First-principles data

crystal  symmetry  system  method  bulk modulus [GPa]  experimental value
AlGaN2  R3m, no. 160  uniaxial strain ε = -0.5% along [1-100]  DFT-PBEsol  197  -
AuInO2  P6_3/mmc, no. 194  -  PET-OMAD-S (machine-learned potential)  132  -
NbTa2  P-3m1  -  PET-OMAD-S (machine-learned potential)  167  -
AlB2-type titanium diboride  -  -  DFT-PBE  253  bulk modulus = 244 GPa